First-principles data

compound, space group, case, functional, remark, surface energy [J/m^2], measured
CuPt-ordered In2PAs, R3m, "(11-20) surface, 4.3 Å film", DFT-PBE, -, 0.41, -
Al5InP3As3, Cm, "(010) surface, 6.0 Å film", MACE-MPA-0 (machine-learned potential), -, 0.66, -
CoAgCu2, P-6m2, "(11-20) surface, thickness t = 3.9 Å", DFT-PBEsol, -, 1.63, -
body-centered cubic molybdenum, -, "(110) surface, thickness t = 20.1 Å", MEAM (force field), -, 2.84, "Mo (bcc, Im-3m): mean surface energy 2.2 J/m²"
GaAlAsBi, R3m, "(11-20) surface, 8.6 Å film", DFT-PBE, -, 0.34, -
4H-Cu, P63/mmc, "(0001) surface, 10.4 Å film", PBEsol+D3(BJ), "doubtful: the k-mesh, or the interpolation on it, may be too coarse", 2.66, Cu (Fm-3m): mean surface energy 1.75 J/m² (in ultra high vacuum or helium)
ruthenium disulfide (RuS2), Pnnm, "(100) surface, thickness t = 4.5 Å", DFT-PBEsol, -, 2.11, -
TiSiC2, P3m1, "(11-20) surface, thickness t = 9.7 Å", DFT-r2SCAN, doubtful: it includes the strain energy of another functional's geometry, 2.01, -
D023 hafnium trialuminide, I4/mmm, "(100) surface, thickness t = 4.0 Å", DFT-PBE, -, 1.69, -
VNiP, F-43m, "(110) surface, 5.7 Å film", DFT-PBEsol, -, 1.58, -
PdNi5, P2/m, "(001) surface, 18.3 Å film", DFT-r2SCAN, doubtful: it includes the strain energy of another functional's geometry, 2.20, -
In5PAs4, I-4m2, "(100) surface, thickness t = 4.3 Å", DFT-PBEsol, -, 0.48, -